First-principles data

formula; symmetry; method; remark; formation enthalpy [eV/atom]
Ca4AgPd3Zn2; C2; SG4; -; -0.52
LaRuC2; Cmcm; vdW-DF; doubtful: it includes the strain energy of another functional's geometry; -0.28
RhNiAl2; #225; rSCAN; -; -0.86
Ga3AlNAs3; #160; LDA; doubtful: it includes the strain energy of another functional's geometry; -0.22